Crystal; System; Method; Remark; Mean static electronic polarizability [Å³]
gaseous SiH(NH2); name: amidohydridosilicon; ωB97M-V without VV10//ωB97X-D3(BJ); not checked against measurements; 6.49
gaseous PtBr2(CO); name: dibromo(carbonyl)platinum; ωB97M-V without VV10//ωB97X-D3(BJ); not checked against measurements; 14.9